First-principles data

PBEsol run on BaMg2P2 (space group P-3m1) finished: energy relative to the I4/mmm phase = -30.84 meV per atom
WC run on RhPtAl₂ (space group Fm-3m, no. 225) (remark: doubtful: it includes the strain energy of another functional's geometry) finished: energy relative to the I4/mmm phase = 28.45 meV per atom